Calculated properties

Task: estimate the r2SCAN+D4 result for WS2 (No. 157).
Answer: incompressibility 51 GPa
Experimentally, WS2 (P63/mmc) has a bulk modulus of 61 GPa.

Task: estimate the DFT-r2SCAN result for Co9ZnGe2 (No. 194).
Answer: modulus of elasticity in shear 77 GPa and tensile modulus 204 GPa

Task: estimate the DFT-r2SCAN result for TaNbW2 (Fm-3m).
Answer: crystal density 15.85 g/cm^3, energy relative to competing phases 24 meV per atom, cohesive energy of the solid 7.65 eV/atom and density of states at the Fermi energy 0.71 per eV per atom

Q: What does HSE06+D3 give for Y4Bi2S9 (C2/m)?
A: The calculated Eg^dir is 2.81 eV, the calculated energy gap including spin-orbit interaction is 2.34 eV, the crystal density is 4.81 g/cm^3 and the energy relative to competing phases is 108 meV per atom.